Simulation summary

[PBEsol] Au3Cu (Pm-3m), (111) surface, 4.6 Å film: surface energy = 1.04 J/m2
[PBE] (1 1 0)-oriented alpha-lithium oxide surface, film thickness 4.9 Å: surface energy = 0.95 J/m2
[r2SCAN+D4] (1 1 0)-oriented Bi1 Na1 surface (P4/mmm, No. 123), film thickness 4.8 Å (remark: doubtful: it includes the strain energy of another functional's geometry): surface energy = 0.30 J/m2
[PET-OMAD-S (machine-learned potential)] ZrN (P63/mmc), (11-20) surface, 11.1 Å film: surface energy = 2.54 J/m2
[PBE] (0 1 0)-oriented Ge1 Ni2 Si1 surface (P2₁/m, No. 11), film thickness 5.1 Å: surface energy = 1.54 J/m2
[SevenNet-0 (machine-learned potential)] (1 1 0)-oriented C1 N1 Ti1 Zr1 surface (P4/mmm, No. 123), film thickness 9.0 Å: surface energy = 1.25 J/m2
[PET-OMAD-S (machine-learned potential)] (0 0 1)-oriented Mg2 Si2 Zn1 surface (P2/c, No. 13), film thickness 6.7 Å: surface energy = 0.81 J/m2
[SevenNet-l3i5 (machine-learned potential)] (1 1 0)-oriented Ru2 Ta1 Ti1 surface (Fm-3m, No. 225), film thickness 6.6 Å: surface energy = 1.74 J/m2
[PBEsol] (0 1 0)-oriented Ge1 Si3 W2 surface (Amm2, No. 38), film thickness 6.9 Å: surface energy = 2.35 J/m2
[PBE] HfSiO4 (Cmmm), (010) surface, 13.1 Å film: surface energy = 1.13 J/m2
[r²SCAN] (10-10)-oriented C3 Hf2 Ta1 surface (P-3m1, No. 164), film thickness 5.6 Å (remark: doubtful: it includes the strain energy of another functional's geometry): surface energy = 3.79 J/m2
[PET-MAD-S 1.6 (machine-learned potential)] (0 0 1)-oriented Mo2 W1 surface (Fmmm, No. 69), film thickness 13.4 Å: surface energy = 2.98 J/m2
[vdW-DF-cx] (1 1 0)-oriented Fe1 Ni2 Pt1 surface (Pmmm, No. 47), film thickness 8.3 Å (remark: doubtful: it includes the strain energy of another functional's geometry): surface energy = 2.46 J/m2
[r²SCAN] (0 1 0)-oriented Co1 Mn2 Ni1 P2 surface (P2₁/m, No. 11), film thickness 6.8 Å (remark: doubtful: it includes the strain energy of another functional's geometry): surface energy = 1.85 J/m2
[r²SCAN] (1 0 0)-oriented magnesium antimonate surface (P4₂/mnm, No. 136), film thickness 7.0 Å: surface energy = 1.46 J/m2
[vdW-DF] rock-salt SrTe (Fm-3m), (110) surface, 7.0 Å film (remark: doubtful: it includes the strain energy of another functional's geometry): surface energy = 0.74 J/m2
[vdW-DF-cx] (1 0 0)-oriented tetragonal hafnium oxide surface, film thickness 14.4 Å (remark: doubtful: it includes the strain energy of another functional's geometry): surface energy = 1.51 J/m2
[PBE] M-YTaO4 (C2/c), (010) surface, 5.5 Å film: surface energy = 1.27 J/m2
[PET-OMat-S (machine-learned potential)] (0001)-oriented C40 vanadium disilicide surface (P6₂22, No. 180), film thickness 10.6 Å: surface energy = 1.98 J/m2
[PET-OMat-S (machine-learned potential)] ZnSb2 (Pa-3), (001) surface, 9.8 Å film: surface energy = 0.18 J/m2
[optB86b-vdW] (1 0 0)-oriented rutile titanium dioxide surface (P4₂/mnm, No. 136), film thickness 11.5 Å (remark: doubtful: it includes the strain energy of another functional's geometry): surface energy = 1.08 J/m2; vs observed: TiO2 (rutile, P42/mnm): mean surface energy 2.2 J/m² (calorimetry)
[PET-OMat-S (machine-learned potential)] (1 0 1)-oriented As2 Co2 Sr1 surface (I4/mmm, No. 139), film thickness 3.8 Å: surface energy = 0.90 J/m2
[r²SCAN] (10-10)-oriented ruthenium surface, film thickness 9.3 Å: surface energy = 3.24 J/m2
[PBEsol] (11-20)-oriented Al1 In1 Mg1 O4 surface (R3m, No. 160), film thickness 8.2 Å: surface energy = 1.31 J/m2
[PET-OMat-S (machine-learned potential)] (0 0 1)-oriented Pd2 Pt1 surface (I4/mmm, No. 139), film thickness 11.9 Å: surface energy = 1.58 J/m2
[PET-OMat-S (machine-learned potential)] (0 0 1)-oriented orthorhombic nickel monosilicide surface (Pnma, No. 62), film thickness 5.6 Å: surface energy = 1.79 J/m2
[EAM (force field)] (0 1 0)-oriented Al2 Co1 Ni2 Ti1 surface (Amm2, No. 38), film thickness 8.1 Å: surface energy = 1.38 J/m2
[r²SCAN] (1 1 0)-oriented B2 MgY surface (Pm-3m, No. 221), film thickness 16.1 Å (remark: doubtful: it includes the strain energy of another functional's geometry): surface energy = 1.07 J/m2
[MACE-MPA-0+D3(BJ) (machine-learned potential)] (1 0 0)-oriented Al1 Ga1 P2 surface (Pmn2₁, No. 31), film thickness 5.8 Å: surface energy = 0.97 J/m2
[PBE] (1 0 0)-oriented Ga1 P1 Ru2 surface (P2₁, No. 4), film thickness 9.4 Å (remark: doubtful: it includes the strain energy of another functional's geometry): surface energy = 1.89 J/m2
[MACE-MPA-0 (machine-learned potential)] (0 0 1)-oriented cadmium oxide surface (Fm-3m, No. 225), film thickness 7.1 Å: surface energy = 0.53 J/m2; vs observed: CdO (Fm-3m): mean surface energy 0.5 J/m² (rough surface enthalpy from heat of dissolution of powder, heat of solution calorimetry)
[LDA] B2 RuAl (Pm-3m), (110) surface, 6.4 Å film (remark: doubtful: it includes the strain energy of another functional's geometry): surface energy = 2.65 J/m2